DFT results

Compound; Method; Interface energy [J m⁻²]
Ta/Cd2SeTe(110) interface; r²SCAN; 0.674